Q: What does HSE06 on r2SCAN geometries give for an O atom (of a hydroxyl; neighbours Zn at 1.98 Å (which has 4 O), In at 2.32 Å (6 O), In at 2.37 Å (7 O); H at 0.990 Å; 0.99 Å from the defect) at interstitial H (charge -1; as a hydroxyl; nearest metals In at 2.6 Å, Zn at 2.6 Å, Ga at 2.7 Å, In at 2.7 Å and In at 2.7 Å) in a-InGaZnO<sub>4</sub> (remark: such values missed their lab check; a learned potential made the glass; metals trap two of the electrons, and in HSE06 such forms are almost never as stable as charge +1)?
A: The ¹⁷O C_Q is -4.65 MHz and the electric field gradient asymmetry parameter is 0.68.